First-principles data

CaMgTi<sub>2</sub>O<sub>6</sub> in Pmn2<sub>1</sub>, orthorhombic by rSCAN (remark: doubtful: it includes the strain energy of another functional's geometry) => energy of mixing from CaTiO3 and MgTiO3 in the Pnma structure 24.18 meV/atom
Ca<sub>3</sub>MgTi<sub>4</sub>O<sub>12</sub> in Pm, monoclinic by WC (remark: doubtful: it includes the strain energy of another functional's geometry) => energy of mixing from CaTiO3 and MgTiO3 in the Pnma structure 13.12 meV/atom